Si(001)-(2×1):H surface (termination intact outside the sites involved), band of the symmetric Si-H stretch of SiH3 bonded to Si (one mode per cell) at the reacting site after the step Si2H6(g) → SiH3* + SiH3* (at the two atoms of one dimer (bare Si and bare C)), slab model with a cell area of 2.4 nm²
functional: r2SCAN+rVV10
remark: the product may have lower forms
average interatomic distance in the bonds that stretch: 1.488 Å
Cartesian force constant of the bonded pair projected onto the bond axis: 16.3 eV/Å²

4H-silicon carbide (space group No. 186), Be_Si-Cl_C pair, on the hexagonal site of C and the quasi-cubic site of Si, magnetic moment 0 μB at charge +1 and 1 μB at charge 0, metastable configuration at charge +1
functional: HISS
mass-weighted structural difference ΔQ = (Σ mi ΔR_i²)^½ between charge states +1 and 0: 1.54 amu^½ Å
largest atom displacement on changing charge state, +1/0: 0.27 Å